First-principles data

Within r²SCAN, NiCuP (space group P4/nmm) is found to have a bulk modulus of 157 GPa.
Within r²SCAN+rVV10, Au$_{3}$In$_{2}$Bi$_{2}$ (space group C2/m) is found to have a bulk modulus of 56 GPa.